formula; symmetry; case; theory; calculated E_gap [eV]; observed
HfO2; Pca21; +2.4% shear strain between [100] and [010]; HSE06 hybrid DFT; 6.0; unstrained HfO2 (phase not stated): band gap 5.8 eV